Calculated properties

Task: estimate the r²SCAN ΔSCF result for the Hf-Al pair (Hf(Ga)–Al(Ga)) in beta-Ga2O3 (charge +1, on the Ga site with 6 O at 1.94 to 2.07 Å, atom: Al with 6 O at 1.86 to 2.04 Å, part of the defect) (remark: such values missed their lab check, which had only other elements).
Answer: ΔE_B(Al 2p) relative to Al_Ga (q = 0) 0.48 eV, initial-state contribution to the Al 2p core-level shift relative to substitutional Al on the Ga site in charge state 0 0.48 eV and final-state screening term in ΔE_B(Al 2p) relative to Al_Ga(q = 0) 0.00 eV